First-principles data

When SrH2PbO2BrCl (Cm) is calculated with RPA@r2SCAN, the energy of mixing from SrH2PbO2Br2 and SrH2PbO2Cl2 in the Cm structure is 3.655 meV/atom.